baddeleyite (zirconium(IV) oxide), tantalum-on-zirconium substitution (Ta_Zr), charge 0, spin 1/2, about C1 symmetry, nucleus: O with 1 Ta at 2.05 Å and 2 Zr at 2.05 to 2.17 Å, 2.05 Å from the atom with the most spin by r2SCAN on HSE06 geometries → quadrupole coupling eQVzz/h of ¹⁷O -1.22 MHz, net spin on the atom (in its Voronoi cell) 0.027 electrons
reaction AlH3(N(CH3)3)* → AlH3* + N(CH3)3* on Al-terminated θ-CuAl2(001) precovered with 6.2 I per nm², slab cell with a surface area of 1.46 nm² by harmonic transition-state theory on RPBE//rev-vdW-DF2 (remark: the layer rearranges into a higher form than its reference, and a lower one may exist; the surface itself rearranges; no saddle, and the path may rise further; may be too fast, as any rise to the separated fragments isn't counted; the reactant is unbound in this method, so this means little) → log10 of the forward rate constant in s⁻¹ (200 °C) 9.7, log10 of the forward rate constant in s⁻¹ (300 °C) 10.4, log10 of the forward rate constant in s⁻¹ (400 °C) 11.0
Mo60Si15C25 as a non-crystalline solid, quenched from the melt by PBEsol (remark: some light atoms bonded to each other; a learned potential made the glass) → density 8.37 g/cm³
sapphire (aluminum(III) oxide), zinc-on-aluminum substitution (Zn_Al), net spin moment: 1 μB for charge 0, 0 μB for charge -1 by HSE06 + one-dimensional multiphonon theory (remark: the carrier changes its orbital on the way; from an extrapolated curve; near or past the s-wave limit, so it only shows fast capture; such values missed their lab check badly, and real capture can be far faster) → direct multiphonon capture cross-section at 300 K (hole capture at charge -1) 2.4e-13 cm², direct multiphonon capture cross-section at 150 K (hole capture at charge -1) 4.6e-13 cm², direct multiphonon capture cross-section at 450 K (hole capture at charge -1) 1.6e-13 cm², direct multiphonon capture coefficient at 300 K (hole capture at charge -1) 1.9e-06 cm³/s, activation energy of the capture cross-section near 300 K (hole capture at charge -1) -0.02 eV